Calculated properties

crystal & symmetry & case & method & remark & result \\
\hline
4H polytype of SiC containing 10^17.9 Al dopant atoms/cm³ after growth at 1900 °C in a 10^−1 bar hydrogen ambient with anion share 1 & - & - & VASP (PBEsol with hybrid band edges) & hydrogen from H2 or its compound with the anion, whichever gives it the lower chemical potential; in holes, at the solubility limit & log10 doping limit (cm⁻³) 17.52 \\
Gd2Ru2Al & Cmce & - & r2SCAN & - & atomic volume 20.4 Å³ per atom \\
Ba2CuHgO4 & P4/mmm & - & r2SCAN & - & mass density 6.88 g/cm3; decomposition energy (negative if stable) -6 meV/atom; cohesive energy (E_coh) 4.30 eV per atom \\
Sc2Ir2B8H & Pm & no spin & r2SCAN & - & mass density 7.94 g/cm3; cohesive energy (E_coh) 6.16 eV per atom; N(E_F) 0.155 per eV per atom \\
MgTiW3N6 & P-31m & - & HSE06 & - & atomic volume 10.2 Å³ per atom \\
Ca3BN3 & P4/mmm & - & r2SCAN & - & net spin moment 0.00 μ_B/atom \\
TaTc & Pm-3m & (111) surface & r2SCAN+rVV10 & - & specific surface energy 3.94 J m-2 \\
GdNbB4 & P6/mmm & - & r2SCAN & - & enthalpy of formation -0.75 eV per atom \\